Computed values

transition state for the gas-phase ligand-exchange reaction SiCl(CH3)3 + BH3 → SiH(CH3)3 + BH2Cl, reaction path with spin multiplicity 1; ωB97X-D3(BJ); Si-Cl distance (breaking bond) 2.40 Å; Si-Cl Mayer bond order (breaking bond) 0.54; B-H distance (breaking bond) 1.24 Å; B-H Mayer bond order (breaking bond) 0.65; Si-H distance (forming bond) 1.86 Å; Si-H Mayer bond order (forming bond) 0.30
gas-phase reaction Mo(NtBu)2H2 → Mo(NtBu)2H + H; a collision-limit estimate on r²SCAN-D4//PBE0-D3(BJ) (remark: not checked against measurements); log10 of an upper bound on the high-pressure rate constant in s⁻¹ (200 °C) -16.0; log10 of an upper bound on the high-pressure rate constant in s⁻¹ (300 °C) -10.2; log10 of an upper bound on the high-pressure rate constant in s⁻¹ (400 °C) -6.2
EtSH adsorbed on a free monolayer of MoS2, with one top S in 16 missing, coverage 0.72 per nm², intact; r²SCAN+rVV10; net Bader charge on the adsorbate -0.18 e; vacuum level shift on adsorption -0.62 eV
amorphous Si2N2O slab bearing NH2 (1.7 nm⁻²), OH (3.4 nm⁻²) and NH (3.4 nm⁻²), reaction O-H* + GeH4 → O-GeH3* + H2, supercell area 1.18 nm², p_gas = 10 Pa; transition-state theory on r²SCAN+rVV10 (remark: this method missed its lab check on sticking probabilities; its edge-sharing tetrahedra may be unusually reactive; one patch of a glass that a learned potential made; the slab has a lower form); Arrhenius activation energy of the reaction from the adsorbed state (250 °C) 1.56 eV; log10 of the prefactor of the reaction from the adsorbed state in s⁻¹ (250 °C) 11.1; log10 of the rate constant of the reaction from the adsorbed state in s⁻¹ (250 °C) -3.9; log10 of the reverse rate constant in s⁻¹ (250 °C) -5.6; log10 of the reaction probability per collision (250 °C) -16.4
Ga-doped monoclinic Hf0.75Zr0.25O2 (P21/c) with Ga on 6.25% of cation sites and charge-compensating vacancies on 1.56% of O sites, cell and ions relaxed to zero stress, single Hf23Zr7Ga2O63 SQS cell; r²SCAN+rVV10 (remark: not checked against measurements); theoretical band gap (counting any defect levels) 4.2 eV
phosphosilicate glass with one P to eight Si (modelled as Si32P4O74), one NH3 molecule, at one cell's lowest site, centred 2.22 Å from the nearest atom of the undisturbed glass, closest contact H to O 1.91 Å, at rest; r²SCAN+rVV10 (remark: the glass is a bond-switching model); Bader charge of the molecule 0.02 e; longest bond length in the molecule 1.031 Å; largest displacement of an atom of the glass 0.36 Å; strain energy of the glass 1.43 eV
F-covered W(110) at a coverage of 4.7 F atoms/nm², starting from the clean surface, surface unit cell of 0.85 nm²; rev-vdW-DF2//r²SCAN+rVV10 (remark: r2SCAN+rVV10 missed its lab check on level shifts); work function 5.13 eV; change in work function from the unmodified surface 0.13 eV
amorphous In-Zn oxide (In:Zn = 1:3), O atom (bonded to 4 Zn; 3.17 Å from the defect) at an O vacancy (charge +2; the missing O was bonded to 1 In and 3 Zn; nearest metals In at 2.1 Å, Zn at 2.3 Å, Zn at 2.7 Å, Zn at 3.1 Å and Zn at 3.2 Å); r²SCAN (remark: not checked against measurements; a learned potential made the glass; without the cell's charged background, about 0.2 eV higher per unit of positive charge; with the core hole its sign may differ); initial-state O 1s binding-energy shift (relative to its element's mean in the defect-free film) 0.12 eV; initial-state O 1s binding-energy shift (relative to the same atom without the defect) 0.01 eV